First-principles data

CsCrTe2 (space group R3m) by WC => volume 31.0 Å³/atom